Formula & Symmetry & System & Theory & Remark & Result & experiment \\
\hline
SnSe2 (tin(IV) selenide) & No. 139 & - & r²SCAN+rVV10 & - & calculated E_g 0.00 eV & SnSe2 (CdI2 type, P-3m1): band gap 0.97 eV (single crystal, 300 K, indirect, forbidden transitions, optical absorption edge) \\
P4Se3O4 & No. 38 & - & DFT-PBEsol & - & average DOS within approximately ±0.4 eV of the Fermi level 0.273 states/eV per atom & - \\
hexagonal Pd2Ge & No. 189 & [0001], [11-20] shear strain component = +1.8% & SevenNet-l3i5 (machine-learned potential) & without LO-TO splitting & highest phonon wavenumber at q = 0 (without LO–TO splitting) 214 cm^-1 & - \\
ZnAlBTe4 & No. 82 & - & DFT-PBEsol & - & atomic volume 27.5 Å³/atom & - \\
La3CuN & P4/mmm & - & DFT-r2SCAN & - & phonon-limited basal-plane resistivity at room temperature 61.34 uOhm cm; phonon contribution to the c-axis resistivity at room temperature 137.4 uOhm cm; λ_ep 1.477; electron mean free path (EMFP) at room temperature 1.865 nm & - \\
MgZn3Si4As8 & No. 1 & - & PET-OMat-S (machine-learned potential) & - & atomic volume 22.8 Å³/atom & - \\
LaZrNbO6 & No. 149 & - & DFT-r2SCAN & - & static dielectric constant 30.0 & - \\
CsSnCl3 (cesium tin trichloride) & No. 62 & - & DFT-PBEsol & - & hole conductivity effective mass (directional harmonic mean) 2.817 m0; G_H 7.79 GPa; Young's modulus (Voigt–Reuss–Hill average) 20.29 GPa; maximum zone-centre phonon frequency ω_max of the modelled cell 269.3 cm^-1; VRH Poisson's ratio 0.302; polycrystalline longitudinal sound velocity 2.678 km/s & - \\
NiAs-type MgSe & P63/mmc & - & PBE0 & - & atomic volume 20.4 Å³/atom & - \\
Li3WO3F3 & R3 & - & DFT-PBEsol & - & hole conductivity effective mass (directional harmonic mean) 3.530 m0; G_H 34.66 GPa; Young's modulus (Voigt–Reuss–Hill average) 88.04 GPa; elastic stiffness c11 118.8 GPa; elastic stiffness c12 40.91 GPa; elastic stiffness c13 32.16 GPa & - \\
La2Rh3Zn & No. 166 & - & DFT-HSE06 & doubtful: it includes the strain energy of another functional's geometry & E_form -0.85 eV/atom & - \\
Ta5Co & No. 12 & - & DFT-r2SCAN & - & lowest zone-center optical phonon frequency (negative if imaginary) 108.9 cm^-1 & - \\
InGa3P2Sb2 & No. 156 & under biaxial strain of -1.5% in the (0001) plane & PET-OMat-S (machine-learned potential) & - & lowest zone-center optical phonon frequency (negative if imaginary) 32.83 cm^-1 & - \\
Mo5Ru & P4/mmm & - & DFT-PBEsol & - & average DOS within approximately ±0.2 eV of the Fermi level 1.035 states/eV per atom; ħω_p (directional average) 5.297 eV; intraband plasma frequency ω_p (E ∥ ab) 5.485 eV; c-axis unscreened plasma energy 4.900 eV; orientationally averaged ρλ figure of merit 7.821 10⁻¹⁶ Ω m²; ρ_0λ within the basal plane 6.824 10⁻¹⁶ Ω m² & - \\
In2TeS4 & No. 12 & - & vdW-DF2 & without LO-TO splitting & highest phonon wavenumber at q = 0 (without LO–TO splitting) 309 cm^-1 & - \\
Lu4Se5S & No. 6 & - & DFT-PBEsol & - & E_form -1.80 eV/atom & - \\